Calculated properties

Within r2SCAN, substitutional Si on Mo sites at the (114)[1-10] symmetric tilt grain boundary of C11b-MoSi2 (substituting for Mo on the boundary plane, one antisite atom per 0.81 nm²) (remark: not checked against measurements) is found to have a solute binding energy relative to a substitutional site in bulk MoSi2, negative if bound of -2.71 eV.
Si substituting for Mo at the coincidence interface of tetragonal MoSi2(110) with TiN(001) (TiN strained 2.7% and -3.8% to fit a 6:12 surface-cell match at 1.7°, antisite density one per 1.06 nm²) was studied in RPBE (remark: not checked against measurements; an idealized interface, with no sites tried inside the TiN), where its segregation energy at the most stable site, relative to a substitutional site in bulk MoSi2 (negative = favorable segregation) equals -3.39 eV.
Within RPBE, S substituting for Si at the coincidence interface of tetragonal MoSi2(110) with Ti(0001) (solute coverage 1 atom per 0.71 nm², 4:9 coincidence cell, 0.1° rotation, Ti strained 2.8% and 2.5%) (remark: not checked against measurements; an idealized interface, with no sites tried inside the Ti; a lower structure may exist; a lower, rearranged form isn't counted) is found to have a segregation energy at the most stable site, relative to a substitutional site in bulk MoSi2 (negative = favorable segregation) of -1.61 eV.
S substituting for Si at the coincidence interface of tetragonal MoSi2(110) with β-Si3N4(0001) (substituting for Si 1.0 Å from the interface plane, one solute atom per 0.53 nm², matched at 3:1 surface cells, rotated by 29.9°, Si3N4 strained by 3.1% and 2.8%) was studied in r2SCAN (remark: not checked against measurements; an idealized interface, with no sites tried inside the Si3N4), where its solute binding energy relative to a substitutional site in bulk MoSi2, negative if bound equals -1.60 eV.